DFT results

GdF3 (P63/m, no. 176)
functional: derived from harmonic phonons (r2SCAN, with PBEsol's Born charges)
volumetric heat capacity at 298 K in the harmonic approximation (r2SCAN): 2.54 MJ/(m³·K)

gillardite (Cu3Ni(OH)6Cl2)
functional: DFT-r2SCAN
volumetric heat capacity at 298 K in the harmonic approximation (r2SCAN): 2.48 MJ/(m³·K)

hematite (Fe2O3)
functional: derived from harmonic phonons (r2SCAN, with PBE+U's Born charges)
volumetric heat capacity at 298 K in the harmonic approximation (r2SCAN): 3.22 MJ/(m³·K)